DFT results

atomistic model 2 of a layer of SiO2 on top of Si3N4, N atom (bonded to 3 Si at 1.71 to 1.73 Å; 1.7 Å from the defect's centre; 6.2 Å into the amorphous Si3N4 from the interface) at a Si dangling bond (backed by three N) (charge -1; 5.4 Å into the amorphous Si3N4 from the interface) in a stack by PBEsol ΔSCF on HSE06 geometries (remark: atoms' shifts narrowly missed their lab check; one small model of the interface; the defect has rebonded away from its first site; not converged with the cell's size) -> N 1s chemical shift from the average binding energy in the bulk-like region of the amorphous Si3N4 in the absence of the defect -0.57 eV, initial-state term of the N 1s XPS chemical shift, measured from the mean peak position within the amorphous Si3N4 layer of the model without the defect -0.63 eV
low-cristobalite SiO2 (101) facet terminated by single silanols at 4.9/nm², N atom (in a molecule with no bond to the surface; bonded to 2 C and Si) of intact adsorbed SiMe2(NMe2)2, θ = 0.61 nm⁻² by HSE06 ΔSCF on r2SCAN+rVV10 geometries (remark: not checked against measurements) -> N 1s core-level shift with respect to N bound to 2 C and Si in gaseous bis(dimethylamino)dimethylsilane 0.28 eV
Ru(0001) with 1 ML of H in fcc sites, N atom (in C9H24NO3Si, which has no bond to the surface; bonded to 3 H and C; donating an H bond to O) of reacted (3-aminopropyl)triethoxysilane (turned into C9H24NO3Si (with H from the slab, with no bond to the surface)), θ = 0.63 nm⁻² by RPBE ΔSCF on r2SCAN+rVV10 geometries (remark: not checked against measurements; other products may be lower; a charge-transfer final state, so the main line may lie higher) -> core-level N 1s binding-energy shift (relative to N bonded to 2 H and C in gaseous APTES, after adding the adsorbate-free surface's work function) 2.29 eV
beta-silicon nitride, C interstitial (C_i), charge +2, atom: N with 1 C at 1.39 Å and 3 Si at 1.85 to 1.96 Å, 1.4 Å from the defect by HSE06 ΔSCF on r2SCAN geometries (remark: such values missed their lab check) -> N 1s core-level shift relative to the same site in the perfect crystal 3.54 eV, N 1s core-level shift with respect to the site-averaged pristine bulk value 3.24 eV
fluorinated (-111) surface of monoclinic HfO2 with 18.3 F atoms per nm², N atom (bonded to 2 C and Hf, and to Hf of the surface; N-C 1.47 to 1.48 Å, N-Hf 2.30 Å, N-surface Hf 2.45 Å) of intact adsorbed Hf(NMe2)4, θ = 0.76 nm⁻² by HSE06 ΔSCF on r2SCAN+rVV10 geometries (remark: not checked against measurements; the surface is metastable, as it has a lower form; a bond of the surface opens) -> N 1s binding energy shift relative to N bonded to 2 C and one Hf in gas-phase TDMAH 2.03 eV
Ir(111), with a quarter layer of O in fcc hollows (2×2), N atom (bonded to 2 N, and to Ir of the surface) of intact adsorbed benzotriazole, coverage 0.98 per nm² by PBEsol ΔSCF on r2SCAN+rVV10 geometries (remark: not checked against measurements) -> core-level N 1s binding-energy shift (relative to N bonded to 2 N in gaseous benzotriazole, after adding the adsorbate-free surface's work function) 0.36 eV
half-monolayer (2×1) phase of O in triply coordinated sites on Mo(110), N atom (bonded to 2 C, and to 2 Mo of the surface) of intact adsorbed pyridine, θ = 0.89 nm⁻² by r2SCAN ΔSCF on r2SCAN+rVV10 geometries (remark: not checked against measurements) -> core-level N 1s binding-energy shift (relative to N bonded to 2 C in gaseous pyridine, after adding the adsorbate-free surface's work function) -0.20 eV, initial-state part of the N 1s shift (relative to N bonded to 2 C in gaseous pyridine, after adding the adsorbate-free surface's work function) 3.09 eV, final-state (screening) part of the N 1s shift (relative to N bonded to 2 C in gaseous pyridine, after adding the adsorbate-free surface's work function) -3.29 eV
bare (100)-oriented silicon surface with asymmetric dimers in a primitive (2×2) pattern, N atom (bonded to 2 C and Ti, and to Si of the surface; one of 2 alike) of intact adsorbed Ti(NMe2)4, θ = 0.85 nm⁻² by r2SCAN ΔSCF on r2SCAN+rVV10 geometries (remark: not checked against measurements; partly dissociated, with a bond stretched by over 18%) -> N 1s binding energy shift relative to N bonded to 2 C and Ti in gas-phase TDMAT 1.40 eV, initial-state part of the N 1s shift (relative to N bonded to 2 C and Ti in gaseous Ti(NMe2)4) 3.00 eV, final-state (screening) part of the N 1s shift (relative to N bonded to 2 C and Ti in gaseous Ti(NMe2)4) -1.60 eV